Calculated properties

According to r²SCAN+rVV10, Y₇PdSe₅ (Cmcm) has a partial DOS of Y 4d states at EF per eV and Y atom of 0.66, a partial DOS of Pd 4d states at EF per eV and Pd atom of 0.15 and a partial DOS of Se 4p states at EF per eV and Se atom of 0.068.
According to r2SCAN meta-GGA, BaCu₆As₄ (I4/mmm) has a partial DOS of Ba 5d states at EF per eV and Ba atom of 0.25, a partial DOS of Cu 3d states at EF per eV and Cu atom of 0.23, a partial DOS of As 4s states at EF per eV and As atom of 0.021 and a partial DOS of As 4p states at EF per eV and As atom of 0.65.
At the r2SCAN meta-GGA level, Y₂NiPd (Pmn2₁) shows a partial DOS of Y 4d states at EF per eV and Y atom of 0.90, a partial DOS of Ni 3d states at EF per eV and Ni atom of 0.31 and a partial DOS of Pd 4d states at EF per eV and Pd atom of 0.11.
According to r2SCAN meta-GGA, PdGa₂Al₈ (C2/m) has a partial DOS of Pd 4d states at EF per eV and Pd atom of 0.21, a partial DOS of Ga 4s states at EF per eV and Ga atom of 0.094, a partial DOS of Ga 4p states at EF per eV and Ga atom of 0.25 and a partial DOS of Al 3p states at EF per eV and Al atom of 0.22.
According to r2SCAN meta-GGA, TiNi3Al2 (P4/mmm) has a partial DOS of Ti 3d states at EF per eV and Ti atom of 1.13, a partial DOS of Ni 3d states at EF per eV and Ni atom of 0.56 and a partial DOS of Al 3p states at EF per eV and Al atom of 0.23.
According to r2SCAN meta-GGA, Sr2Ga3Ge (Pmm2) has a partial DOS of Sr 4d states at EF per eV and Sr atom of 0.36, a partial DOS of Ga 4s states at EF per eV and Ga atom of 0.007, a partial DOS of Ga 4p states at EF per eV and Ga atom of 0.20, a partial DOS of Ge 4s states at EF per eV and Ge atom of 0.013 and a partial DOS of Ge 4p states at EF per eV and Ge atom of 0.13.
According to r2SCAN meta-GGA, Mg₂Ti₂Ir₃ (R-3m) has a partial DOS of Ti 3d states at EF per eV and Ti atom of 0.85 and a partial DOS of Ir 5d states at EF per eV and Ir atom of 0.28.
According to r2SCAN meta-GGA, HfTi2Ni2Pd2As4 (Pm) has a partial DOS of Hf 5d states at EF per eV and Hf atom of 0.15, a partial DOS of Ti 3d states at EF per eV and Ti atom of 0.35, a partial DOS of Ni 3d states at EF per eV and Ni atom of 0.15, a partial DOS of Pd 4d states at EF per eV and Pd atom of 0.060, a partial DOS of As 4s states at EF per eV and As atom of 0.004 and a partial DOS of As 4p states at EF per eV and As atom of 0.059.
At the r2SCAN meta-GGA level, Ti2V3Ru (R-3m) shows a partial DOS of Ti 3d states at EF per eV and Ti atom of 0.63, a partial DOS of V 3d states at EF per eV and V atom of 0.52 and a partial DOS of Ru 4d states at EF per eV and Ru atom of 0.14.
According to r2SCAN meta-GGA, YMnRhSi₂ (I-4m2) has a partial DOS of Y 4d states at EF per eV and Y atom of 0.40, a partial DOS of Mn 3d states at EF per eV and Mn atom of 0.43, a partial DOS of Rh 4d states at EF per eV and Rh atom of 0.37 and a partial DOS of Si 3p states at EF per eV and Si atom of 0.18.
According to r2SCAN meta-GGA, Sr₆AlRu₂O₁₂ (C2/m) has a partial DOS of Sr 4d states at EF per eV and Sr atom of 0.047, a partial DOS of Al 3p states at EF per eV and Al atom of 0.006, a partial DOS of Ru 4d states at EF per eV and Ru atom of 1.84 and a partial DOS of O 2p states at EF per eV and O atom of 0.16.
According to r2SCAN meta-GGA, La₄GaGe₂ (I-42d) has a partial DOS of La 5d states at EF per eV and La atom of 0.81, a partial DOS of La 4f states at EF per eV and La atom of 0.12, a partial DOS of Ga 4s states at EF per eV and Ga atom of 0.019, a partial DOS of Ga 4p states at EF per eV and Ga atom of 1.75, a partial DOS of Ge 4s states at EF per eV and Ge atom of 0.023 and a partial DOS of Ge 4p states at EF per eV and Ge atom of 0.64.
At the r2SCAN meta-GGA level, Gd₂Ir₃Ge₅ (Ibam) shows a partial DOS of Gd 5d states at EF per eV and Gd atom of 0.40, a partial DOS of Gd 4f states at EF per eV and Gd atom of 0.038, a partial DOS of Ir 5d states at EF per eV and Ir atom of 0.33, a partial DOS of Ge 4s states at EF per eV and Ge atom of 0.032 and a partial DOS of Ge 4p states at EF per eV and Ge atom of 0.23.
According to r2SCAN meta-GGA, Cu₂Au₄Zn₃ (C2/m) has a partial DOS of Cu 3d states at EF per eV and Cu atom of 0.079, a partial DOS of Au 5d states at EF per eV and Au atom of 0.071 and a partial DOS of Zn 3d states at EF per eV and Zn atom of 0.006.
At the r2SCAN meta-GGA level, Ni₃Sn₂As₂ (R-3m) shows a partial DOS of Ni 3d states at EF per eV and Ni atom of 0.79, a partial DOS of Sn 5s states at EF per eV and Sn atom of 0.11, a partial DOS of Sn 5p states at EF per eV and Sn atom of 0.27, a partial DOS of As 4s states at EF per eV and As atom of 0.011 and a partial DOS of As 4p states at EF per eV and As atom of 0.52.
According to r2SCAN meta-GGA, BaAuGa₂ (R-3m) has a partial DOS of Ba 5d states at EF per eV and Ba atom of 0.79, a partial DOS of Au 5d states at EF per eV and Au atom of 0.14, a partial DOS of Ga 4s states at EF per eV and Ga atom of 0.070 and a partial DOS of Ga 4p states at EF per eV and Ga atom of 0.72.
According to r2SCAN meta-GGA, Sc₂Hf₆Zr (C2/m) has a partial DOS of Sc 3d states at EF per eV and Sc atom of 0.73, a partial DOS of Hf 5d states at EF per eV and Hf atom of 0.66 and a partial DOS of Zr 4d states at EF per eV and Zr atom of 0.95.
At the r²SCAN+rVV10 level, Cs3Rb2US6 (C2/m) shows a partial DOS of U 6d states at EF per eV and U atom of 0.005, a partial DOS of U 5f states at EF per eV and U atom of 0.031 and a partial DOS of S 3p states at EF per eV and S atom of 1.56.
According to r²SCAN+rVV10, K₃PoS₂ (P-62m) has a partial DOS of Po 6p states at EF per eV and Po atom of 1.29 and a partial DOS of S 3p states at EF per eV and S atom of 0.019.
According to r2SCAN meta-GGA, Ta₈NbW₂ (C2/m) has a partial DOS of Ta 5d states at EF per eV and Ta atom of 0.87, a partial DOS of Nb 4d states at EF per eV and Nb atom of 1.10 and a partial DOS of W 5d states at EF per eV and W atom of 0.63.
According to r2SCAN meta-GGA, BaInGa₂Ge (Imm2) has a partial DOS of Ba 5d states at EF per eV and Ba atom of 0.21, a partial DOS of In 5s states at EF per eV and In atom of 0.076, a partial DOS of In 5p states at EF per eV and In atom of 0.16, a partial DOS of Ga 4s states at EF per eV and Ga atom of 0.064, a partial DOS of Ga 4p states at EF per eV and Ga atom of 0.17 and a partial DOS of Ge 4s states at EF per eV and Ge atom of 0.036.
At the r2SCAN meta-GGA level, GdRu2 (P63/mmc) shows a partial DOS of Gd 5d states at EF per eV and Gd atom of 0.36, a partial DOS of Gd 4f states at EF per eV and Gd atom of 0.029 and a partial DOS of Ru 4d states at EF per eV and Ru atom of 1.15.
According to r2SCAN meta-GGA, Mg₃Ge₂ (P4₃2₁2) has a partial DOS of Ge 4s states at EF per eV and Ge atom of 0.039 and a partial DOS of Ge 4p states at EF per eV and Ge atom of 0.31.
At the r2SCAN meta-GGA level, TaMn₄Pt₁₅ (P4/mmm) shows a partial DOS of Ta 5d states at EF per eV and Ta atom of 0.33, a partial DOS of Mn 3d states at EF per eV and Mn atom of 0.16 and a partial DOS of Pt 5d states at EF per eV and Pt atom of 0.70.
At the r²SCAN+rVV10 level, K₄UNp₃S₈ (R-3m) shows a partial DOS of U 6d states at EF per eV and U atom of 0.020, a partial DOS of U 5f states at EF per eV and U atom of 0.59, a partial DOS of Np 6d states at EF per eV and Np atom of 0.021, a partial DOS of Np 5f states at EF per eV and Np atom of 0.022 and a partial DOS of S 3p states at EF per eV and S atom of 0.008.
At the r2SCAN meta-GGA level, Ca2GaSi3 (Imm2) shows a partial DOS of Ca 3d states at EF per eV and Ca atom of 0.29, a partial DOS of Ga 4s states at EF per eV and Ga atom of 0.035, a partial DOS of Ga 4p states at EF per eV and Ga atom of 0.27 and a partial DOS of Si 3p states at EF per eV and Si atom of 0.21.
According to r²SCAN+U, Pu₂BrCl₄ (R-3m) has a partial DOS of Pu 6d states at EF per eV and Pu atom of 0.026, a partial DOS of Pu 5f states at EF per eV and Pu atom of 3.97, a partial DOS of Br 4p states at EF per eV and Br atom of 0.042 and a partial DOS of Cl 3p states at EF per eV and Cl atom of 0.030.
According to r2SCAN meta-GGA, EuCuSb (P6₃/mmc) has a partial DOS of Eu 5d states at EF per eV and Eu atom of 0.33, a partial DOS of Eu 4f states at EF per eV and Eu atom of 0.28, a partial DOS of Cu 3d states at EF per eV and Cu atom of 0.027, a partial DOS of Sb 5s states at EF per eV and Sb atom of 0.003 and a partial DOS of Sb 5p states at EF per eV and Sb atom of 0.080.
At the r2SCAN meta-GGA level, CaIr4Si2 (P42/mnm) shows a partial DOS of Ca 3d states at EF per eV and Ca atom of 0.11, a partial DOS of Ir 5d states at EF per eV and Ir atom of 0.74 and a partial DOS of Si 3p states at EF per eV and Si atom of 0.14.
According to r2SCAN meta-GGA, BaLaCu₂As₂ (P-3m1) has a partial DOS of Ba 5d states at EF per eV and Ba atom of 1.06, a partial DOS of La 5d states at EF per eV and La atom of 1.39, a partial DOS of La 4f states at EF per eV and La atom of 0.092, a partial DOS of Cu 3d states at EF per eV and Cu atom of 0.066, a partial DOS of As 4s states at EF per eV and As atom of 0.003 and a partial DOS of As 4p states at EF per eV and As atom of 0.10.
At the r2SCAN meta-GGA level, Y₃NiZn₂ (Pnma) shows a partial DOS of Y 4d states at EF per eV and Y atom of 0.82, a partial DOS of Ni 3d states at EF per eV and Ni atom of 0.30 and a partial DOS of Zn 3d states at EF per eV and Zn atom of 0.010.
According to r2SCAN meta-GGA, UNpGa (P-1) has a partial DOS of U 6d states at EF per eV and U atom of 0.25, a partial DOS of U 5f states at EF per eV and U atom of 1.70, a partial DOS of Np 6d states at EF per eV and Np atom of 0.21, a partial DOS of Np 5f states at EF per eV and Np atom of 1.15, a partial DOS of Ga 4s states at EF per eV and Ga atom of 0.020 and a partial DOS of Ga 4p states at EF per eV and Ga atom of 0.17.